crystal	system	method	remark	result
BH3 adsorbed on Ir(111), with a quarter layer of O in fcc hollows (2×2)	coverage 0.98 per nm², intact	vdW-DF2	at best metastable, as a reacted form is lower in r2SCAN+rVV10	closest bonding distance of adsorbate B to surface Ir 2.13 angstrom
BN on the Al/Ir-terminated (110) surface of IrAl	-	rev-vdW-DF2	-	shortest interfacial B–Ir bond, adsorbate B to surface Ir 2.01 angstrom; shortest interfacial B–Al bond, adsorbate B to surface Al 2.23 angstrom; shortest interfacial N–Al bond, adsorbate N to surface Al 2.13 angstrom; shortest interfacial N–Ir bond, adsorbate N to surface Ir 2.14 angstrom; B–N bond length in the adsorbate 1.33 angstrom